According to hybrid DFT (HSE06), a Tc atom occupying an In lattice site (TcIn) in c-diindium trioxide (charge +2, spin 1, on the In site with 6 O at a mean 2.19 Å, about C2 symmetry, nucleus: In with 6 O at 2.10 to 2.32 Å, 3.87 Å from the atom with the most spin, mean of 2 alike) (remark: the isotropic part lacks core polarization) has a Fermi contact hyperfine parameter a of ¹¹⁵In of 10.3 MHz and a ¹¹⁵In anisotropic HF coupling A_aniso (A∥ = A_iso + 2A_aniso) of 0.41 MHz.
According to r2SCAN + transition-state theory with a kT/h prefactor, an O vacancy near the SiO2/Si0.5Ge0.5(001) interface, with Si0.5Ge0.5 strained to Si (5.7 Å into the amorphous SiO2 from interface 1, total charge +1, reaction: Si-H-Si → Si-Si + H on a nearby anion) (remark: one path at one site in one model; the products have a lower arrangement; not checked against measurements) has a log10 of the backward rate constant in s⁻¹, including ZPE correction, at 125 °C of -3.2 and a log10 of the backward rate constant in s⁻¹, including ZPE correction, at 400 °C of 3.6.
At the HSE06 on r2SCAN geometries level, Zn2SnO4 (P4122) with Ta at 1.5×10²¹ cm⁻³ on 6.25% of Zn sites (ordered array of neutral impurities, 6 nearest-neighbor O, pure host's r2SCAN lattice, local symmetry 1, spin-orbit coupling neglected) (remark: not checked against measurements) shows a calculated lowest maj.-spin in-gap IB mean energy, E − E_VBM of 0.11 eV, a calculated E_min(IB, majority spin) − E_VBM for the lowest in-gap impurity band of 0.02 eV, a calculated top of the lowest majority-spin impurity band in the gap above the valence band edge of 0.22 eV, a filling fraction of the lowest in-gap impurity band in the majority spin channel of 100 %, a Ta weight of the lowest majority-spin impurity band in the band gap of 1 % and a Ta-neighbor fraction of the lowest majority-spin IB in the gap of 10 %.
According to RPBE on rescaled r2SCAN geometries, a self-supporting film (orientation (11-20), thickness 0.2 nm) of Al3Ni2 in P-3m1, trigonal (thickness of 1 atomic plane) (remark: not checked against measurements) has an excess energy with respect to bulk at 0 K of 1.254 eV per atom and a (E − E_bulk)/A at 0 K (A the nominal surface area) of 1.44 J/m².
According to DFT (r2SCAN), an In atom (with a share of the trapped electrons; neighbours O at 2.16, 2.20, 2.29, 2.40 and 2.55 Å; nearest metal Zn at 2.65 Å; 5.23 Å from the defect) at interstitial H (charge -1; as a hydroxyl; nearest metals Ga at 2.4 Å, Ga at 2.6 Å, Ga at 2.6 Å, Zn at 2.7 Å and Zn at 2.8 Å) in a-In–Ga–Zn–O with cation ratio In:Ga:Zn = 1:1:4 (remark: not checked against measurements; a learned potential made the glass; it may ionize in a larger cell; metals trap two of the electrons, and in HSE06 such forms are almost never as stable as charge +1; includes a lasting rearrangement of the glass; without the cell's charged background, about 0.2 eV higher per unit of positive charge; with the core hole its sign may differ) has an initial-state chemical shift of the In 1s binding energy from its mean in the defect-free film of -0.02 eV and an initial-state chemical shift of the In 1s XPS binding energy from the same atom's defect-free value of -0.10 eV.
According to DFT-PBEsol, an individual Ge atom on the (111) surface of Ag (remark: the same calculation in r2SCAN+rVV10 missed its lab check on barriers) has an adatom migration barrier for hopping in the most favorable direction of 0.090 eV and an exchange diffusion barrier with a surface atom of 0.816 eV.
At the r2SCAN+rVV10 level, a surface O atom (bonded to 2 Si, and to Hf of the adsorbate; level with the adsorbate-free surface's top heavy atom; one of 2 alike) beside the adsorbed product of the step HfCl4 → HfCl3* + Cl* on bare α-quartz SiO2(0001), closed by siloxane bridges (coverage 0.70 per nm²) (remark: the product may have lower forms) shows a r(O-Si) of 1.63 Å and a bond length between surface O and adsorbate Hf of 2.64 Å.
At the r2SCAN+rVV10 level, a 4-atom Rh cluster on the hydroxylated m-HfO2 (-111) surface, with terminal and bridging OH coverages of 2.3 and 2.3 nm⁻² (lowest-energy structure found, unreacted with the surface) (remark: this method missed its lab check; may include a change of the surface itself; rests on an intact structure that is metastable against reacting with the surface) shows an energy gain per atom on clustering of isolated adatoms (positive if clustering is favourable) of 0.65 eV and an adatom detachment energy (one atom, final state an isolated adatom) of 1.40 eV.
At the PBEsol (partly with r2SCAN force constants) + T-matrix and Boltzmann transport level, Zr on B's site in BN in F-43m (neutral, 1 unpaired electron, 1e20 defects/cm³) (remark: the same calculation in r2SCAN missed its lab check; leaves out scattering by the defect's spin or reorientation; from a small supercell, whose images affect the defect strongly; the force constants are rough; sensitive to a small gap between the defect's levels) shows a κ_ph at 300 K for a 20 nm phonon-boundary scattering length of 54.4 W/(m·K), a κ_ph at 300 K for a 100 nm phonon-boundary scattering length of 124 W/(m·K) and a κ_ph at 300 K for a 1000 nm phonon-boundary scattering length of 192 W/(m·K).
At the ωB97X-D3(BJ) level, the gas-phase oxidative addition Ir(C2H4)Cp + CH4 → IrH(C2H4)(CH3)Cp shows a relative entropy ΔS of the singlet TS in step 2 of 2 at 298 K and 1 bar (separated reactants as zero) of -146.3 J/(mol K) and a zero-point part of the activation enthalpy with respect to the separated reactants in step 2 of the 2-step singlet mechanism of 4.6 kJ/mol.
At the LAK on r2SCAN geometries level, a Ga atom (bonded to 4 O; to 5 O without the defect; 2.42 Å from the defect) at an O vacancy (charge +2; the missing O was bonded to 3 Ga and 1 Zn; nearest metals Zn at 2.3 Å, Ga at 2.4 Å, Ga at 2.5 Å, Ga at 2.6 Å and Ga at 3.2 Å) in amorphous gallium zinc oxide with an atomic Ga:Zn ratio of 5:1 (remark: such values missed their lab check; a learned potential made the glass; includes a lasting rearrangement of the glass) shows a gallium-71 quadrupolar coupling C_Q of 25.1 MHz.
According to LAK on r2SCAN geometries, a Ga atom (bonded to 5 O; 3.34 Å from the defect) at interstitial H (charge +1; as a hydroxyl; nearest metals Ga at 2.3 Å, Ga at 2.4 Å, Ga at 2.7 Å, Ga at 2.7 Å and Ga at 3.0 Å) in amorphous Ga2O3 (remark: such values missed their lab check; a learned potential made the glass) has a gallium-71 quadrupolar coupling C_Q of -6.1 MHz.
According to DFT (r2SCAN), dissolved Ca in Cu in Fm-3m (remark: this method missed its lab check on differences between solutes) has a Q_vac (equilibrium, from the most stable site) of 1.34 eV.
According to r2SCAN-D4/SMD//B3LYP-D4 with no outer waters, the aqueous equilibrium [MoO(OH)4]⁻ + HF ⇌ [MoOF(OH)3(H2O)]⁻ (remark: not checked against measurements, and ωB97M-V/SMD's mean absolute error on binding constants is 9.3 log units) has a log10 equilibrium constant (25 °C) of 5.8.
At the PBEsol ΔSCF on r2SCAN+rVV10 geometries level, a surface Zn atom (bonded to 3 O, and to N of the adsorbate; 0.1 Å below the adsorbate-free surface's top heavy atom) beside the adsorbed product of the step SiH(NMe2)3 → SiH(NMe2)2* + NMe2* on bare wurtzite ZnO(10-10) (coverage 0.75 per nm²) (remark: its lab check passed, but had no case like this; its calibration, in a metal, may not carry over; the product may have lower forms) shows a binding energy E_b of the zinc 2p3/2 level with respect to the vacuum level of the surface without adsorbates (calibrated to one measured line) of 1027.05 eV.
According to harmonic transition-state theory on optB88-vdW//rev-vdW-DF2, H2* → 2 H* on F-precovered Ir(211) (14.6 F/nm²) (surface cell area 1.09 nm²) (remark: the same calculation in rev-vdW-DF2 missed its lab check on clean surfaces' barriers; the layer has a lower arrangement that the search missed; the layer rearranges into a higher form than its reference, and a lower one may exist; getting through the layer probably has a higher barrier) has a log10 k_f(200 °C) in s⁻¹ of 6.3, a log10 k_f(300 °C) in s⁻¹ of 6.9, a log10 k_f(400 °C) in s⁻¹ of 7.3 and a log₁₀ of the reaction probability per gas-surface collision at 300 °C, without blocking by the layer of -4.2.
According to hybrid DFT (HSE06), a vacant Si site near the interface of SiO2 on 4H-SiC(1-100) (1.1 Å into 4H-SiC from interface 2, site bonded to 3 C + 1 O) (remark: one site in one model; the defect moves or rebonds away from this site; this method missed its lab check) has a +2/+1 trap level above the valence band edge of 4H-SiC of 1.35 eV, a +2/+1 charge-transition level with respect to the 4H-SiC CBM, positive below it of 1.78 eV, a (+2/+1) charge transition level above the VBM of amorphous SiO2 of 3.85 eV, a conduction band minimum of amorphous SiO2 minus the (+2/+1) charge transition level of 3.62 eV, a +1/0 trap level above the valence band edge of 4H-SiC of 1.80 eV and a +1/0 charge-transition level with respect to the 4H-SiC CBM, positive below it of 1.33 eV.
At the LC-ωPBE-D3(BJ)/SMD//B3LYP-D4 level, the aqueous cleavage of the Si-C bond of Si(OH)2-CH2 in the ring Si(OH)2CH2(SiH2CH2) (a cluster model of SiC or SiCO) by HF (3 further explicit waters, etchant at 1 mol/L, associative path) (remark: this method missed its lab check) shows a ΔG(separated reactants → reactant complex) at 25 °C of 23.7 kJ/mol, a ΔG at 25 °C from the separated reactants to the first transition state (Si–F bond formation with hydrogen transfer) of 70.0 kJ/mol, a ΔG(separated reactants → intermediate adduct) at 25 °C of 68.7 kJ/mol, a Gibbs free energy of TS2 (Si–C bond cleavage with 2 H transfers) relative to the separated reactants at 25 °C of 103.4 kJ/mol and a product-complex free energy at 25 °C, referenced to the free reactants of -165.7 kJ/mol.
At the ωB97M-V//ωB97X-D3(BJ) level, the gas-phase dissociation SeCl(NHtBu)⁻ (in loosely held pieces) → Se(NHtBu)⁻ + Cl (remark: not checked against measurements) shows an energy of dissociation at 0 K of 3.03 eV.
At the PBE0-D3(BJ)/SMD//B3LYP-D4 level, the aqueous-phase F⁻ attack that cleaves the Si–N bond of the SiN_x model cluster SiF3-NHSiF3 (with 3 extra explicit water molecules and 1 M etchant, via an associative route) (remark: this method missed its lab check) shows an activation free energy from the separated reactants to the first transition state (Si–F bond formation) at 25 °C of 19.3 kJ/mol, a ΔG of the first intermediate (adduct) vs. separated reactants at 25 °C of -47.4 kJ/mol, a free energy of the second transition state (formation of the Si–O bond) relative to the isolated reactants at 25 °C of -20.9 kJ/mol, a ΔG of the second intermediate vs. separated reactants (adduct, 25 °C) of -28.2 kJ/mol, a free energy at 25 °C of the third activated complex (3 hydrogen transfers) with the separated reactants taken as zero of 5.3 kJ/mol and a relative free energy ΔG of the adduct INT3 at 25 °C with the separated reactants as reference of -39.4 kJ/mol.
According to rev-vdW-DF2, Si2H6 adsorbed on Ru(10-15) precovered with 5.9 Si per nm² (1.35 nm² cell) (remark: an adsorbate has partly split; an adsorbed state may be short-lived; it may split as it lands) has a shortest Si-Ru distance (adsorbate Si, surface Ru) of 2.41 Å, a shortest H-Ru distance (adsorbate H, surface Ru) of 1.70 Å, a length of the longest Si-H bond within the adsorbed species of 1.80 Å and a Si-Si bond length of the adsorbed species of 2.85 Å.
At the ωB97X-D3(BJ) level, gaseous As(NEt2)2(OH)⁺ (doublet, cation of: bis(diethylamino)(hydroxy)arsine) shows a shortest distance from the central arsenic atom to a ligand nitrogen atom of 1.772 Å, a longest center-to-ligand As–N distance of 2.008 Å, an As–O distance of 1.767 Å, an angle subtended at As by two N atoms of 97 degrees, a min ∠N-As-O of 89 degrees and a largest N–As–O bond angle of 100 degrees.
At the LAK with a full core hole on r2SCAN geometries level, an O atom (of a hydroxyl; neighbours Ga at 1.97 Å (which has 4 O), Zn at 1.98 Å (4 O); H at 0.979 Å; 0.98 Å from the defect) at interstitial H (charge +1; as a hydroxyl; nearest metals Zn at 2.3 Å, Ga at 2.4 Å, Ga at 2.8 Å, Zn at 3.0 Å and Zn at 3.1 Å) in amorphous gallium zinc oxide with an atomic Ga:Zn ratio of 1:2 (spectral broadening 1 eV, measured ZnO peak used as the energy calibration standard) (remark: such values missed their lab check; a learned potential made the glass; includes a lasting rearrangement of the glass) shows an onset energy of the oxygen K-edge NEXAFS spectrum at the 0.25 Mb level of 534.07 eV, a center of gravity of the O K-edge absorption from 528 to 548 eV of 539.12 eV and a photon energy hν of the single maximum in the O K-edge photoabsorption cross-section of 536.7 eV.
At the LAK on r2SCAN geometries level, a Zn atom (neighbours O at 1.99, 2.03, 2.04 and 2.21 Å; H at 1.66 Å; nearest metal In at 2.99 Å; 1.66 Å from the defect) at an O vacancy holding one H (charge -1; as H on metal; the missing O was bonded to 3 In and 1 Zn; nearest metals In at 1.6 Å, In at 2.0 Å, Zn at 2.1 Å, In at 2.7 Å and In at 3.4 Å) in amorphous In-Ga-Zn oxide (In:Ga:Zn = 5:1:3) (remark: such values missed their lab check; a learned potential made the glass; it may ionize in a larger cell; metals trap two of the electrons, and in HSE06 such forms are almost never as stable as charge +1) shows a nuclear quadrupole coupling constant C_Q of ⁶⁷Zn of 13.2 MHz and a quadrupolar asymmetry of 0.45.
At the DFT (r2SCAN) level, a Ga atom (bonded to 4 O; 3.98 Å from the defect) at interstitial H (charge +1; as a hydroxyl; nearest metals Zn at 2.3 Å, Ga at 2.4 Å, Zn at 2.8 Å, Ga at 3.0 Å and Ga at 3.1 Å) in amorphous gallium zinc oxide with an atomic Ga:Zn ratio of 2:1 (remark: not checked against measurements; a learned potential made the glass; without the cell's charged background, about 0.2 eV higher per unit of positive charge; with the core hole its sign may differ) shows an initial-state chemical shift of the Ga 1s binding energy from its mean in the defect-free film of -0.25 eV and an initial-state chemical shift of the Ga 1s XPS binding energy from the same atom's defect-free value of -0.07 eV.
At the DFT (r2SCAN) level, an O atom (bonded to 3 Ga; 2.71 Å from the defect) at an O vacancy holding one H (charge +1; as H on metal; the missing O was bonded to 4 Ga; nearest metals Ga at 1.9 Å, Ga at 2.1 Å, Ga at 2.5 Å, Ga at 2.7 Å and Ga at 3.0 Å) in amorphous indium gallium oxide with an atomic In:Ga ratio of 1:5 (remark: such values missed their lab check; a learned potential made the glass; the structure isn't a minimum in HSE06; includes a lasting rearrangement of the glass) shows a ¹⁷O NMR quadrupolar coupling parameter C_Q of 7.19 MHz and a quadrupolar asymmetry of 0.24.
According to LAK on r2SCAN geometries, a Zn atom (bonded to 4 O; 3.63 Å from the defect) at an O vacancy holding one H (charge +1; as H on metal; the missing O was bonded to 1 Ga and 3 Zn; nearest metals Ga at 1.7 Å, Zn at 2.0 Å, Zn at 2.3 Å, Zn at 2.4 Å and Zn at 3.4 Å) in amorphous Ga-Zn oxide (Ga:Zn = 1:5) (remark: such values missed their lab check; a learned potential made the glass) has a nuclear quadrupole coupling constant C_Q of ⁶⁷Zn of 22.0 MHz.
According to rev-vdW-DF2//r2SCAN+rVV10, initially bare diamond(100), with symmetric dimers (2×1), after adsorbing 7.9 HF per nm² (1.01 nm² surface cell) (remark: r2SCAN+rVV10 missed its lab check on level shifts; r2SCAN+rVV10's magnetism here may be an artefact) has a change in vacuum level on surface modification, aligned to the potential in the slab interior of -0.37 eV.
At the B2GP-PLYP-D3(BJ)//ωB97X-D3(BJ) level, the gas-phase dissociative electron attachment e⁻ + TeH(hmds) → Te(hmds) + H⁻ (hmds: bis(trimethylsilyl)amido) (remark: not checked against measurements) shows a thermochemical reaction threshold ΔE(0 K) of 1.96 eV.
At the r2SCAN+rVV10 level, CF2 adsorbed on Co(0001) bearing a monolayer H overlayer in fcc hollows (molecular adsorption, coverage 1.19 nm⁻²) (remark: at best metastable, as a reacted form is lower in r2SCAN+rVV10) shows a shortest adsorbate–surface C–Co distance of 1.92 Å and a largest change in C-F bond length on adsorption of 0.058 Å.
At the RPBE-D3//r2SCAN+rVV10 level, SF6 adsorbed on bare In0.5Ga0.5As(110) (coverage 0.69 per nm², intact) (remark: the same calculation in r2SCAN+rVV10 missed its lab check; the alloy is an ordered stand-in; at best metastable, as a reacted form is lower in r2SCAN+rVV10) shows an E_ad (negative values indicate attraction to the surface) of -0.19 eV.
According to DD-PBE0 on HSE06 geometries, a Zn atom occupying an Al lattice site paired with a vacant N site (ZnAl–VN) in AlN (aluminium nitride) (spin-1/2 center with charge +1, near-Cs symmetry) has a net spin magnetization summed over all Al sites of 0.59 electrons, a net spin magnetization summed over all N sites of 0.28 electrons and a net spin magnetization summed over all Zn sites of 0.12 electrons.